amorphous SiO2 with 4.1 OH per nm², reaction O-[C3H9Si]* + Ru(acac)3 → O-Ru(acac)2* + [C3H9Si]acac (Ru(acac)3 = tris(acetylacetonato)ruthenium) at a full inhibitor layer of (dimethylamino)trimethylsilane (bound by SiMe3(NMe2) + H* → SiC3H9* + C2H7N; 2.8 per nm²), less one molecule per cell,, 1.45 nm² cell | rev-vdW-DF2//r²SCAN+rVV10 (remark: not checked against measurements; a higher saddle may lie on the way; crowded by its periodic images; one patch of a glass that a learned potential made; the slab has a lower form) | activation barrier relative to the adsorbed state 3.61 eV
molybdenum thermal ALD on the Mo(110) surface by alternating Mo(CO)₆ and HCOOH pulses, doses: 10 Pa for 2 s then 100 Pa for 10 s, with 5 s purges | a mean-field microkinetic model on optB88-vdW//rev-vdW-DF2 (worse than guessing on published processes) (remark: this model missed its lab check; the model has no sink for the precursor's carbon, so any that stays limits growth; saturation is unsure, as dense layers rebuild the surface; self-limited growth, with solid C favoured) | net growth per cycle of molybdenum at a deposition temperature of 100 °C 1.6 atoms/nm²